When MgLiH3 in R3c, No. 161 (strained +2.25% in shear between [11-20] and [1-100]) is calculated with r2SCAN+D3(BJ) (remark: without LO-TO splitting), the highest phonon wavenumber at q = 0 (without LO–TO splitting) is 1457 cm-1.
We ran hybrid DFT (HSE06) on Ti3Ge in Pm-3m, No. 221 and found that its calculated VBM–CBM gap is 0.0 eV.
When SiGe in P-3m1, No. 164 (ε_biax = -0.75% in the (0001) plane) is calculated with TPSS, the E_strained − E_unstrained is 4.788 meV/atom and the direction-averaged in-plane stress σip (positive for tension) is -1.630 GPa.
We ran HISS on ZnPd2Pt in Pmmm, No. 47 (remark: doubtful: it relaxed to a cell whose proportions differ from the given one's by over 8%) and found that its average DOS within approximately ±0.4 eV of the Fermi level is 0.508 states/eV per atom.
When TlK4F5 in I4, No. 79 is calculated with DFT-PBEsol, the ΔEf is -2.5 eV per atom.
When NiAs-type aluminium arsenide in P63/mmc, No. 194 (ε_[0001] = +2%, uniaxial) is calculated with PET-OMat-S (machine-learned potential), the lowest optical phonon frequency at Γ (imaginary shown as negative) is 133.6 cm-1.
When double perovskite NbScBa2O6 is calculated with DD-r2SCANH, the calculated minimum direct energy gap is 4.872 eV.
We ran DFT (r2SCAN) on hexagonal trinickel nitride and found that its volume per atom is 10 Å3/atom.
When LaRu2GeSi in I4mm (on the lattice of LaCo2GeSi) is calculated with DFT (r2SCAN), the average DOS within approximately ±0.2 eV of the Fermi level is 0.534 states/eV per atom, the directionally averaged bare plasma frequency is 4.556 eV, the in-plane Drude plasma frequency is 3.944 eV, the c-axis Drude plasma frequency is 5.583 eV, the bulk resistivity × MFP, directional mean is 13.64 10⁻¹⁶ Ω m² and the product of resistivity and electron mean free path in the ab plane is 16.83 10⁻¹⁶ Ω m².
We ran BEEF-vdW on ReLi2Br4Cl2 in P-1, No. 2 (remark: not the ground state; doubtful) and found that its electron effective mass is 2.34 m_0.
We ran DFT (r2SCAN) on Cu4WHf in F-43m, No. 216 (same cell size and shape as HfWZn4) and found that its average DOS within approximately ±0.2 eV of the Fermi level is 0.802 states/eV per atom and its degree of spin polarisation around EF is -6.61 %.
When ZnNaRbO2 in C2/c, No. 15 is calculated with DFT-PBEsol, the volume per atom is 16 Å3/atom.
We ran DFT (r2SCAN) on Al2LiNaTe4 in I-4, No. 82 and found that its calculated minimum direct energy gap is 2.922 eV.
When PtCuCa2N in P4/mmm, No. 123 is calculated with PET-OMat-S (machine-learned potential), the bulk elastic modulus is 81 GPa.
We ran PET-OMat-S (machine-learned potential) on La2Fe2Al2C in C2/m and found that its ΔEf is -0.3 eV per atom.
We ran PET-OMat-S (machine-learned potential) on Sc2TeS in R3m, No. 160 (ε_biax = +2% in the (11-20) plane) and found that its lowest optical phonon frequency at Γ (imaginary shown as negative) is 128.4 cm-1.